DFT results

- vanadium mononitride (VN) (space group I41md, no. 109), (110)-oriented surface, 7.5 Å film: WC (remark: doubtful: the gap is so narrow that the bands may be crossed or inverted) theoretical band-gap energy 0.10 eV [expt.: bulk VN (NaCl type, Fm-3m): band gap 0 eV (a metal, no gap)]
- PdAu (space group Pmma): HSE06 theoretical band-gap energy 0.00 eV